First-principles data

| Crystal | System | Theory | Remark | Result |
|---|---|---|---|---|
| N replacing O near the interface of SiO2 on the polar Al0.25Ga0.75N surfaces | 5.5 Å into the amorphous SiO2 from interface 2, the N face, (000-1), of Al0.25Ga0.75N against SiO2, at a site bonded to 2 Si | HSE | one site in one model; this method missed its lab check | 14N isotropic hyperfine interaction at the main spin-bearing atom, charge state +2 28.9 MHz |
| N on O's site near the interface of amorphous HfO2 on amorphous In3GaZn2O8 | 6.4 Å into the amorphous In3GaZn2O8 from interface 1, at a site bonded to 1 Ga + 2 In + 1 Zn | HSE | one site in one model; this method missed its lab check | 14N isotropic hyperfine interaction at the main spin-bearing atom, charge state +3 23.3 MHz |
| a Ga vacancy near the interface of HfO2 on GaN(0001) | 4.2 Å into the GaN from interface 2, the N face, (000-1), of GaN against HfO2, at a site bonded to 4 N | HSE | one site in one model; this method missed its lab check | 14N isotropic hyperfine interaction at the main spin-bearing atom, charge state -1 18.3 MHz |